Computed values

1. L12 Pt3Ti, -1% uniaxial strain parallel to [111]: DFT-PBEsol (remark: without LO-TO splitting) highest-frequency Γ mode without LO–TO splitting 183 1/cm
2. Rb2AuCuSe2 (rubidium gold copper selenide) in C2/m, No. 12, -2% uniaxial strain parallel to [001]: DFT (r2SCAN) lowest zone-center optical phonon frequency (negative if imaginary) 26.87 1/cm, relative permittivity εr (electronic contribution, averaged over directions) 4.522, n_avg (long-wavelength limit, mean over directions) 2.127
3. NbB4 (niobium boride) in P63/mmc, No. 194: DFT (r2SCAN) mean density of states in a window of roughly ±0.2 eV centred on EF 0.270 states/eV per atom
4. Ir2ZnGa intermetallic in P4/mmm, No. 123, lattice fixed to that of Ir2ZnAl: HISS+SOC calculated VBM–CBM gap 0.00 eV
5. Pb4ZnCuO6 (lead zinc copper oxide) in C2/m, No. 12, lattice fixed to that of Ba4ZnCuO6: SevenNet-l3i5 (machine-learned potential) (remark: without LO-TO splitting) highest-frequency Γ mode without LO–TO splitting 630 1/cm
6. Ba2MgAu intermetallic in Amm2, No. 38: DFT (LDA) atomic volume 34.5 Å3/atom
7. ordered BeS0.5Se0.5 in P-4m2, No. 115, at 4 GPa: DFT (r2SCAN) (remark: without LO-TO splitting) highest-frequency Γ mode without LO–TO splitting 657 1/cm
8. Cu2Na4PSb in Amm2, No. 38: PET-OMat-S (machine-learned potential) shear modulus (VRH average) 15.17 GPa, Young's modulus (Voigt–Reuss–Hill average) 38.73 GPa, ν (Hill average) 0.276, aggregate compressional wave velocity VP 3.774 km s⁻¹, transverse sound velocity vt of the polycrystalline aggregate 2.098 km s⁻¹, Debye temperature ΘD from the average sound velocity 246.8 K
9. InGa4P2Bi3 in I-4m2, No. 119: DFT (r2SCAN) formation enthalpy -0.12 eV/atom
10. TiCuZn intermetallic in P4mm, No. 99, lattice fixed to that of TiRhZn: hybrid DFT (HSE06) total magnetic moment per atom 0.33 μB/atom
11. Zn2PtAg intermetallic in P4/mmm, No. 123: DFT-PBEsol formation enthalpy -0.32 eV/atom
12. Hf2ZrTiSi2 (hafnium zirconium titanium silicide) in Fmm2, No. 42: PET-OMAD-S (machine-learned potential) incompressibility 123 GPa
13. BaSrZnP2 (barium strontium zinc phosphide) in Cmc21, No. 36: DFT (r2SCAN) conduction-band effective mass 0.35 m0
14. CdAg2ZrS4 (cadmium silver zirconium sulfide) in I-4, No. 82: PET-OMat-S (machine-learned potential) atomic volume 25.1 Å3/atom
15. Y4Si3Ge in Cm: r²SCAN+rVV10 (remark: doubtful: it includes the strain energy of another functional's geometry) formation enthalpy -0.96 eV/atom
16. MgLu2HfO6 (magnesium lutetium hafnium oxide) in R-3, No. 148: MACE-MPA-0 (machine-learned potential) incompressibility 112 GPa